Calculated properties

Compound  Symmetry  Method  Remark  Result
UY2Tl3Se6  C2/m  HSE06  -  theoretical minimum vertical gap between the valence and conduction bands 1.60 eV
Pd6HfTe  P4/mmm  r2SCAN  -  electronic DOS at the Fermi energy 0.54 per eV per atom
ReAgKCl6  P-31c  r²SCAN+rVV10  -  m* of holes parallel to the (001) plane 6.8 m_0; hole effective mass along c 39 m_0
InPd3Na2  R-3m  r2SCAN  -  ΔH_f -0.4 eV per atom
LiLuW2O8  P2/c  r2SCAN  -  energy above hull (E_hull) 0.0 meV atom⁻¹; E_coh per atom 6.45 eV per atom; density 7.89 g/cc; formation energy with SOC -2.726 eV per atom
Gd6Cs2N2Te7  C2/m  r²SCAN+rVV10  -  electron effective mass along [010] 0.19 m_0; electron mass 19° off the a-axis 5.4 m_0; electron effective mass in a direction tilted 19 degrees from the perpendicular to the ab plane 6.1 m_0
Zn3Au2Ba2  C2/m  r2SCAN  -  mean Bader basin volume V_Bader of Ba 28.9 Å3; mean Bader basin volume V_Bader of Au 28.1 Å3; mean Bader basin volume V_Bader of Zn 20.2 Å3
Ta2RhPt  I4/mmm  r2SCAN  -  ΔH_f -0.6 eV per atom
V4OF11  P1  r²SCAN+U  -  hole eff. mass (4° from a) 8.5 m_0; hole mass 5° off the (010) normal 22 m_0
La8Co3Pt  P1  r2SCAN  -  elastic constant C11 55.3 GPa; elastic constant C12 18.6 GPa; elastic constant C13 27.0 GPa; elastic constant C22 50.2 GPa; elastic constant C23 26.9 GPa; elastic constant C33 60.0 GPa
Cu2IrMg4  R-3m  r2SCAN  -  volume 17 Å^3/atom
OsTiSr4O8  Cmmm  r2SCAN  -  Os spin moment magnitude (with SOC) 0.87 Bohr magnetons; net spin magnetisation including spin-orbit coupling 1.87 μB per formula unit
SnZnRu  I4/mmm  r2SCAN  elastically unstable  density 9.48 g/cc
NbCrGaO6  P42nm  r²SCAN+U  -  magnetic moment per atom 0.2 μ_B/atom
Ti5Nb2Mo2  C2/m  r2SCAN  -  σ_abs/V for a small spherical nanoparticle in water at λ = 400–700 nm 12 μm²/μm³; σ_abs/V for a small spherical nanoparticle in water at λ = 700–1350 nm 4.1 μm²/μm³
Ba2Ni2Sb2N  C2/m  r2SCAN  -  partial DOS of Ba 5d states at E_F per eV and Ba atom 0.24; partial DOS of Ni 3d states at E_F per eV and Ni atom 0.73; partial DOS of Sb 5s states at E_F per eV and Sb atom 0.027; partial DOS of Sb 5p states at E_F per eV and Sb atom 0.46; partial DOS of N 2p states at E_F per eV and N atom 0.63